Simulation summary

Calculations on interstitial H near the interface of SiO2 on Si0.75Ge0.25(110) strained to Si (4.3 Å into the amorphous SiO2 from interface 1, bonded to 1 Si at charge +1, bonded to 1 Si at charge -1) with HSE06 hybrid DFT (remark: one site in one model; shallow levels aren't counted; its rebonding leaves an atom further out short of a bond) yield a thermodynamically stable charge state for EF at the Si0.75Ge0.25 valence band maximum of 1 e and a favored charge state under n-type-limit conditions, EF = EC of Si0.75Ge0.25 of -1 e.

Calculations on the Al-F pair (Al_Si–F_C) in 4H-silicon carbide (P6_3mc, no. 186) (4H polytype, charge +1, spin 1/2, on the hexagonal site of Si and the quasi-cubic site of C, about Cs symmetry, nucleus: Al with 3 C at 1.93 to 1.95 Å and 1 F at 1.95 Å, part of the defect, 3.43 Å from the atom with the most spin) with DD-PBE0 on HSE06 geometries (remark: this charge is never the stable one) yield a ²⁷Al CQ of 27.1 MHz and a net unpaired spin inside the atomic Voronoi polyhedron of 0.024 electrons.

With r2SCAN ΔSCF on r2SCAN+rVV10 geometries, we obtain for a Cl atom (bonded to 4 Cu of the surface) of reacted SiH2Cl2 (split into ClH2Si (on Cu) and Cl (on Cu)) on bare Cu(100) (coverage 0.99 per nm²) (remark: its lab check passed, but had no case like this; other products may be lower) a binding energy of the Cl 2p3/2 photoemission line (zero at the Fermi level, calibrated using one measured line) of 198.72 eV.

Calculations on Zr diffusion by exchange with a vacancy in MoN (molybdenum mononitride) (Pnma, no. 62) (on Mo's site, paired with a vacancy of Mo, axes b < c < a) with r2SCAN meta-GGA (remark: not checked against measurements; the perfect host can distort, which makes this less sure; a structure wasn't relaxed in its final electronic state; activation energies built on it missed their lab check) yield a migration energy along [010] of 3.19 eV, an upper estimate of the hopping barrier for two-dimensional migration within the (100) plane of 3.31 eV, an upper limit on the migration energy for diffusion in all three dimensions of 3.37 eV and an E_saddle,max (solute hops) − E_min (solute–vacancy pair) of 2.64 eV.

With r2SCAN on r2SCAN+rVV10 geometries, we obtain for a vacuum-separated Hf0.5Zr0.5O2 (001) slab containing 6 cation planes and constructed from the non-centrosymmetric orthorhombic structure (space group Pca2_1) (polar axis c, Hf and Zr in alternate planes, 1×2 cell, with 2 × (OH⁻ added on the positive face and H⁺ added on the negative face), doped with 1 N for O and 1 F for O per 53 Å² cell, dopants in the outermost cation layer at the polarization's negative face) (remark: not checked against measurements) an E_sol(N), HF and NH3 consumed, H2O released of 0.118 eV per N.

Calculations on the etch step (*Ge)2(*GeH)GeH + NF2(g) → (*Ge)2(*GeH)Ge• + NHF2(g) (NF2• taking H) on H-terminated Ge(100)-(2×1) (one H per dimer atom) (1.28 nm² cell) with r2SCAN+rVV10 (remark: this method missed its lab check on barriers; semilocal DFT tends to lower or remove radicals' barriers) yield an activation energy Ea with respect to the adsorbed reactant state of 0.27 eV, a barrier height relative to the separated reactants of 0.11 eV, a reverse barrier height measured from the adsorbed product state of 0.47 eV and an overall energy barrier (largest increase from any state to a subsequent one, including desorption) of 0.28 eV.

Calculations on La on Si's site with added H near the interface of nitrided SiO2 on the polar faces of 4H-SiC (2.9 Å into the 4H-SiC from interface 1, the Si face, (0001), of 4H-SiC against nitrided SiO2) with HSE06 hybrid DFT (remark: one site in one model; a broken-symmetry spin state) yield a net spin magnetic moment in charge state +2 of 0.00 μB and a largest local magnetic moment by Hirshfeld analysis, on C, charge state +2 of 0.47 μB.

Calculations on an N dangling bond (backed by two Si) with added Cl near the interface of nitrided SiO2 on Si(001) (2.0 Å into the amorphous SiO2 from interface 2) with HSE06 hybrid DFT (remark: one site in one model) yield a net spin magnetic moment in charge state 0 of 0.00 μB, a Cl–N bond length, the shortest bond of the Cl atom, in charge state 0 of 1.699 Å and an IAO partial charge on Cl (charge state 0) of 0.14 e.

Calculations on the band of the wag of SH2 bonded to Zn (mixed with the rock of SH2 bonded to Zn; the higher in wavenumber of 2 such; one mode per cell) at the reacting site after the step S-H* + HfCl4 → S-HfCl3* + HCl on zinc-blende ZnS(110), with one H2S for each top Zn, a third of them split into SH and H (1.2 nm² cell) with r2SCAN+rVV10 (remark: not checked against measurements; the product may have lower forms) yield an infrared intensity per cell for polarization perpendicular to the surface of 3.2 km/mol.

With HSE06 hybrid DFT, we obtain for the F-Hf pair (F_O–Hf_Al) in α-aluminum oxide (R-3c, no. 167) (charge +1, spin 1/2, about C1 symmetry, nucleus: F with 2 Al at 1.77 to 1.96 Å and 1 Hf at 2.10 Å, part of the defect, 2.1 Å from the atom with the most spin) (remark: in a test radical the isotropic part was over 25% off the all-electron value) a principal value of A(¹⁹F) with the smallest magnitude of 233 MHz, a ¹⁹F hyperfine A-tensor eigenvalue with the second-largest absolute value of 235 MHz, a largest-magnitude ¹⁹F HFC tensor principal component of 475 MHz and a core-polarization contribution to the isotropic ¹⁹F hyperfine constant of -44.6 MHz.

Calculations on an O atom (bonded to 3 Ga; 2.54 Å from the defect) at an O vacancy holding one H (charge -1; as H on metal; the missing O was bonded to 3 Ga; nearest metals Ga at 1.5 Å, Ga at 1.8 Å, Ga at 2.2 Å, Ga at 3.3 Å and Ga at 3.4 Å) in amorphous Ga2O3 with r2SCAN meta-GGA (remark: such values missed their lab check; a learned potential made the glass; metals trap two of the electrons) yield an oxygen-17 quadrupolar coupling C_Q of 6.35 MHz and a ηQ of 0.36.

With optB88-vdW//rev-vdW-DF2, we obtain for CH3 adsorbed on Co/Si-terminated CoSi(100) precovered with 1.9 (Cp) per nm² (1.56 nm² cell) (remark: the same calculation in rev-vdW-DF2 missed its lab check on clean surfaces; the clean surface's cell may differ in width) an adsorption energy difference from the bare surface (positive if weaker) of 0.05 eV.

Calculations on the aqueous-phase hydrolysis of the Si-Ge linkage by water in the Si(OH)2F-GeH3 cluster representing SiGe (3 further explicit waters, in pure water, associative path) with ωB97M-V/C-PCM//B3LYP-D4 (remark: this method missed its lab check; ωB97M-V's barriers for Ge and SiGe are far above those from measured etch rates) yield an effective activation Gibbs energy at 25 °C (maximum rise above the lowest preceding minimum, reactants included) of 78.7 kJ/mol and a lg(k/s⁻¹) per bond from Eyring theory in pure H2O at 25 °C of -1.0.

Calculations on the P-4m2 phase of InAlP2 in which germanium substitutes for 12.5% of the indium atoms (1.4×10²¹ dopants per cm³) (ordered alloy, periodic array of neutral dopants, at the undoped r2SCAN lattice, no spin-orbit coupling) with r2SCAN meta-GGA (remark: not checked against measurements) yield a total magnetization per dopant atom of 0.75 μB, a magnetic moment of the germanium atom of 0.12 μB and a moment carried by the atoms neighbouring germanium of 0.22 μB.

Calculations on AlH(N(CH3)3) adsorbed on Al-terminated NiAl(100) with rev-vdW-DF2 yield a d_min(Al_ads-Al_surf) of 2.62 Å, a shortest H–Al bond length between adsorbate and surface of 1.72 Å, an adsorbate Al–N bond length of 2.07 Å, an adsorbate C–N bond length of 1.48 Å and an adsorbate Al–H bond length of 1.79 Å.

With r2SCAN meta-GGA, we obtain for H trapped at a vacancy of Si in WSi2 (I4/mmm) (remark: not checked against measurements) a common logarithm of the vacancy content per matrix atom that puts half of the H in H–vacancy complexes at 100 °C of -24.6, a common logarithm of the vacancy content per matrix atom that puts half of the H in H–vacancy complexes at 400 °C of -13.9 and a common logarithm of the vacancy content per matrix atom that puts half of the H in H–vacancy complexes at 800 °C of -9.0.

Calculations on an O atom (bonded to 1 In and 2 Ga; 3.09 Å from the defect) at interstitial H (charge -1; as a hydroxyl; nearest metals Ga at 2.6 Å, Ga at 2.7 Å, Ga at 2.8 Å, Ga at 2.9 Å and Ga at 3.0 Å) in amorphous In-Ga oxide (In:Ga = 1:5) with r2SCAN meta-GGA (remark: such values missed their lab check; a learned potential made the glass; metals trap two of the electrons, and in HSE06 such forms are almost never as stable as charge +1; includes a lasting rearrangement of the glass) yield an oxygen-17 quadrupolar coupling C_Q of 5.61 MHz and a ηQ of 0.38.

Calculations on an O atom (bonded to 4 In; 3.93 Å from the defect) at interstitial H (charge -1; as H on metal; nearest metals In at 1.9 Å, In at 2.0 Å, In at 2.8 Å, In at 3.0 Å and In at 3.3 Å) in In2O3 in the amorphous phase with r2SCAN meta-GGA (remark: such values missed their lab check; a learned potential made the glass; usually not the lowest form at this charge) yield an oxygen-17 quadrupolar coupling C_Q of -1.94 MHz and a ηQ of 0.76.

With r2SCAN+rVV10//rev-vdW-DF2, we obtain for CH3CO adsorbed on Ir(100) (remark: the same calculation in rev-vdW-DF2 missed its lab check) a formation energy referenced to gas-phase CH4, H2O and H2 of 1.07 eV.

Calculations on polar orthorhombic (Pca21) Hf0.5Zr0.5O2 with N on 3.12% of the anion sites and compensating vacancies on 1.56% of the O sites (clamped to the polar phase's (111) plane at 0% biaxial strain, in its own lowest orientation, one quasi-random Hf16Zr16O61N2 cell) with DFT-LDA (remark: not checked against measurements) yield a shortest pseudocubic lattice parameter of 5.000 Å, a length of the middle pseudocubic axis of 5.032 Å and a largest pseudocubic lattice parameter of 5.202 Å.

With HISS, we obtain for N_O near the interface of the SiO2-capped polar faces of Al0.25Ga0.75N (1.1 Å into the amorphous SiO2 from interface 1, the metal face, (0001), of Al0.25Ga0.75N against SiO2, at a site bonded to 1 Al + 1 Si) (remark: one site in one model; the same calculation in HSE06 missed its lab check) an ε(+3/+2) − E_VBM, Al0.25Ga0.75N of 0.05 eV, an ε(+2/+1) − E_VBM, Al0.25Ga0.75N of 1.07 eV, an ε(+1/0) − E_VBM, Al0.25Ga0.75N of 1.92 eV and an ε(0/-1) − E_VBM, Al0.25Ga0.75N of 3.20 eV.

With ωB97M-V/SMD//B3LYP-D4, we obtain for the aqueous cleavage of the Si-H bond of Si(OH)3-H by F⁻ with NH4⁺ (3 further explicit waters, etchant at 1 mol/L, its parts already together, associative path) (remark: this method missed its lab check) an effective activation Gibbs energy at 25 °C (maximum rise above the lowest preceding minimum, reactants included) of 76.1 kJ/mol and a log10 k (Eyring, per bond, k in s⁻¹, 25 °C, 1 M preassociated etchant) of -0.5.

With LAK on r2SCAN geometries, we obtain for an O atom (bonded to 2 In and 2 Ga at 1.84 to 2.38 Å) in amorphous In-Ga mixed oxide with a molar In-to-Ga ratio of 1:2 (defect-free, quenched sample 8) (remark: such values missed their lab check; a learned potential made the glass) an oxygen-17 quadrupolar coupling C_Q of 3.46 MHz.

With ωB97X-D3(BJ), we obtain for the entrance-channel complex of the gas-phase TaH(CH3)3Cl + AlH3 → TaH2(CH3)3 + AlH2Cl exchange reaction (singlet) an Al-Cl internuclear distance for the bond formed in going from reactants to products of 4.02 Å and an Al-Cl MBO (bond formed on reaction) of 0.00.